| formula | space group | case | method | remark | surface energy [J m⁻²] |
|---|---|---|---|---|---|
| rock-salt MgS | Fm-3m | (110) surface, 9.2 Å film | PBEsol+D3(BJ) | doubtful: it includes the strain energy of another functional's geometry | 1.49 |